Formula & Space group & System & Functional & Remark & Result & expt. \\
\hline
MgZn2Cl6 & I212121 & (312) surface & r2SCAN+rVV10 & - & surface energy 0.31 J/m2 & - \\
Cr3Si5B & Pmmm & interstitial H & r2SCAN & - & binding energy of one added H atom -1.48 eV; volume that one added H atom takes up 3.9 Å³; change of the cell's net moment with one H atom added 0.00 μB & - \\
MgBe2S3 & Cc & (33-1) surface & r2SCAN & - & surface energy 0.62 J/m2 & - \\
sulvanite-type Cu$_3$TaTe$_4$ & - & - & the study of doping limits (r2SCAN, against HSE06's band edges) & - & p-type doping limit above the valence-band top -0.40 eV; n-type doping limit below the conduction-band bottom 0.29 eV & - \\
CaAgSCl & Pnma, orthorhombic & - & r2SCAN+rVV10 & - & volume 23.6 Å³/atom & - \\
Ba$_2$Fe$_2$O$_5$ & P6$_3$/mmc, hexagonal & - & r2SCAN+U & - & density 5.45 g/cm³; energy above competing phases 40 meV/atom & - \\
CuGa$_7$Ti$_8$O$_{28}$ & P1, triclinic & - & HSE06 & - & density 4.12 g/cm³ & - \\
Pb$_7$Cr$_8$PoO$_{32}$ & P1, triclinic & - & r2SCAN & - & density 6.15 g/cm³; energy above competing phases 32 meV/atom; cohesive energy 4.65 eV/atom & - \\
In$_2$Ti$_3$O$_7$ & P2$_1$/m, monoclinic & - & rev-vdW-DF2 & - & density 4.68 g/cm³; energy above competing phases 45 meV/atom & - \\
Ba2LaCu2TaO9 & P4/mmm & (110) surface & r2SCAN & - & surface energy 1.21 J/m2 & - \\
CdIn$_2$SiN$_4$ & Pmn2$_1$, orthorhombic & - & DD-RSH-CAM with spin-orbit coupling & - & calculated band gap 2.06 eV & - \\
alpha-ThC2 & C2/c & (10-1) surface & r2SCAN & - & work function 2.25 eV & ThC2 (C2/c): work function = 3.5 eV (thermionic emission) \\
SrPdAs & P63/mmc & - & r2SCAN+rVV10 & - & calculated band gap 0.00 eV & - \\
Rh$_3$GaSb & Pnma, orthorhombic & - & r2SCAN & - & density 10.22 g/cm³; energy above competing phases 74 meV/atom; cohesive energy 4.76 eV/atom; states at Fermi level 0.46 per eV per atom & - \\
NaSr3SnSe3 & I-43m & - & r2SCAN & - & calculated band gap 1.74 eV & - \\
Sr$_{16}$Hf$_7$GeO$_{32}$ & P2/m, monoclinic & no spin & PBE0 & - & formation energy -3.17 eV/atom & - \\
SrCu$_2$GeSe$_4$ & Ama2, orthorhombic & - & r2SCAN & - & hole mass in the heaviest direction 3.90 mₑ; holes' distance to the next band at their edge 0.42 eV; holes' least distance to the next band, among the states near their edge 0.24 eV; distance from the holes' edge to the other spin's 0.00 eV & - \\
La23MoO26(O2)11 & Pm & - & r2SCAN & - & volume 15.4 Å³/atom & - \\
Ca$_2$Rh$_2$In & Immm, orthorhombic & - & r2SCAN & - & volume 21.9 Å³/atom & - \\
Er$_2$RhSi$_3$(113) & Fddd, orthorhombic & - & r2SCAN+rVV10 & - & work function 3.64 eV & - \\
Mg$_3$Ni$_2$ & Cmmm, orthorhombic & - & r2SCAN & - & density 3.92 g/cm³; energy above competing phases 112 meV/atom; cohesive energy 2.91 eV/atom; states at Fermi level 0.52 per eV per atom & - \\
MoSn$_{16}$Ge$_{15}$Si$_{31}$As & P1, triclinic & - & r2SCAN & - & shear modulus 46 GPa; Young's modulus 114 GPa & - \\
Ca5Ge3H & I4/mcm & - & r2SCAN & - & bulk modulus 46 GPa & - \\
Mg$_2$ZnBeTe$_4$ & I-4, tetragonal & - & HSE06 & - & net magnetic moment 0.00 μB/atom & - \\
NdZnAsO & P4/nmm & - & r2SCAN & - & formation energy -2.01 eV/atom & - \\
Ti$_3$VC$_4$ & R-3m, rhombohedral & neutral C vacancy & r2SCAN with the RPA's correction & - & energy of a vacancy of the most electronegative element with the RPA's correction 0.20 eV & - \\
ordered CdSe$_{0.25}$S$_{0.75}$(120) & Pmn2$_1$, orthorhombic & - & r2SCAN+rVV10 & - & surface energy 0.51 J/m2 & - \\
Co$_3$Pt$_4$ & R-3m, rhombohedral & - & r2SCAN & - & largest atomic moment 2.14 μB; magnetisation 0.00 T; size of the spin polarisation at Fermi level 0.00 %; lead of parallel spins over the best other order -7 meV per magnetic atom & - \\
Ho$_3$Th$_2$Pa$_3$O$_{16}$ & Im-3m, cubic & - & HSE06 & 4f levels left out & calculated least direct gap 4.69 eV & - \\
Hg$_2$SnSiAs$_4$ & I-4, tetragonal & - & r2SCAN+rVV10 & - & net magnetic moment 0.00 μB/atom & - \\
ThHfO$_4$ & I4$_1$/a, tetragonal & - & r2SCAN+rVV10 & - & net magnetic moment 0.00 μB/atom & - \\
TaNi5 & Cmmm & - & r2SCAN, from the Fermi surface & - & mean plasma frequency 3.51 eV & - \\